Calculated properties

Task: estimate the DFT-HSE06 result for a RuO2(100) slab [C2/m] (6.9 Å film) (remark: doubtful: it includes the strain energy of another functional's geometry).
Answer: surface energy σ 1.25 J/m²

Task: estimate the DFT-r2SCAN result for Al(Zn) in Sr2Zn2Sb2O [P63/mmc] (1 in 12).
Answer: substitutional energy 0.24 eV

Q: What does r²SCAN+D3(BJ) give for neutral C(i) in Nb3W5 [Im-3m] (32-atom cell, W-rich)?
A: The formation enthalpy is 0.56 eV.

Task: estimate the HISS result for an Au2In2Bi(100) slab [Cmc21] (8.6 Å film) (remark: doubtful: it includes the strain energy of another functional's geometry).
Answer: surface energy σ 0.59 J/m²

Q: What does DFT-HSE06 give for ordered Ba0.2Ca0.8Te0.4Se0.6 [Cm]?
A: The mixing energy relative to BaCa4Te5 and BaCa4Se5 in the C2/m structure is 21.75 meV atom⁻¹.

Q: What does DFT-HSE06 give for the (100) surface of CaPdBi [Pnma] (3.7 Å film)?
A: The DOS near EF (about ±0.2 eV) is 0.462 states/eV per atom.

Q: What does PBEsol+U+D3 give for F(O) in Sr2CuO2Cl [R-3m] (1 in 8)?
A: The calculated E_LUMO − E_HOMO is 0.443 eV.

Q: What does optPBE-vdW give for the (001) surface of CaNiGa2 [Cmcm] (17.2 Å film)?
A: The calculated band gap is 0.00 eV.

Task: estimate the HISS+SOC result for the (010) surface of Mg2Cd3STe4 [Cm] (4.5 Å film).
Answer: electron affinity 3.01 eV

Q: What does optPBE-vdW give for neutral Te(S) in ordered ZnS0.25Se0.25Te0.5 [I-4] (32-atom cell, from the pure elements) (remark: doubtful: it includes the strain energy of another functional's geometry)?
A: The formation enthalpy is 1.35 eV.

Q: What does DFT-r2SCAN give for Ta(Mo) in scheelite-type CaMoO4 [I41/a] (1 in 8)?
A: The unit cell dimension a is 5.235 Å, the lattice parameter c is 11.35 Å, the average nearest-neighbor distance at the 4-coordinate dopant site is 1.865 Å and the ΔV/V (per-atom volumes) is 0.002 %.

Task: estimate the PET-OMat-S (machine-learned potential) result for neutral Se(Sn) (next to 4 S and 2 Se) in VSn3S6Se2 [Cm] (24-atom cell, from the pure elements).
Answer: formation enthalpy 1.74 eV

Q: What does r²SCAN+rVV10 give for a Pd3In(0001) slab [P63/mmc] (6.8 Å film)?
A: The surface energy σ is 1.61 J/m².

Q: What does DFT-r2SCAN give for a neutral Al vacancy (14-fold site) in Ru3CoNi2Al6 [I4/mmm] (24-atom cell, from the pure elements)?
A: The formation enthalpy is 3.83 eV.

Task: estimate the r²SCAN+SOC result for a Rb2CdSnTe4(100) slab [I-42m] (13.1 Å film) (remark: doubtful: it includes the strain energy of another functional's geometry).
Answer: surface energy σ 0.20 J/m²

Task: estimate the r²SCAN+D3(BJ) result for an ordered In0.25Al0.75P0.5As0.5(010) slab [Cm] (6.0 Å film).
Answer: electron affinity 4.84 eV

Task: estimate the DFT-r2SCAN result for Ni3Cu2Ga [Cmmm].
Answer: DOS near EF (about ±0.2 eV) 0.546 states/eV per atom

Task: estimate the DFT-HSE06 result for RbLiPdF6 [P312].
Answer: formation enthalpy -2.19 eV per atom

Task: estimate the PET-OMat-S (machine-learned potential) result for ordered Hf0.8Zr0.2C [I4/mmm].
Answer: wavenumber of the lowest-lying optical phonon at the Brillouin zone centre (negative if imaginary) 86.50 cm-1

Q: What does DFT-HSE06 give for neutral V(Pt) in Pt2Au13 [P-1] (30-atom cell, Au-rich) (remark: doubtful: it includes the strain energy of another functional's geometry)?
A: The formation enthalpy is 0.65 eV.

Q: What does DFT-r2SCAN give for As substituting for Te in NiAs-type MgTe [P63/mmc] (1 in 24)?
A: The unit cell dimension a is 4.193 Å, the lattice parameter c is 6.854 Å, the average nearest-neighbor distance at the 6-coordinate dopant site is 2.738 Å and the ΔV/V (per-atom volumes) is -0.859 %.

Task: estimate the DFT-PBEsol result for a neutral Zr vacancy (7-fold site) in Zr5Pb3Sb [P63/mcm] (36-atom cell, from the pure elements).
Answer: formation enthalpy 1.86 eV

Q: What does evGW0@PBEsol give for S(Se) in ordered CdSe0.5Te0.5 [Pmc21] (1 in 8)?
A: The calculated largest eigenvalue gap in the neighborhood of the Fermi level is 1.070 eV and the calculated E_LUMO − E_HOMO is 1.070 eV.

Task: estimate the optB86b-vdW result for an atomically thin sheet of ordered BiSbSe1.5Te1.5.
Answer: ionization energy 5.52 eV